DFT results

[DFT (r2SCAN)] orthorhombic LaInO3 (space group No. 62): density = 7.12 g/cm³, energy above competing phases = -31 meV/atom, cohesive energy = 5.77 eV/atom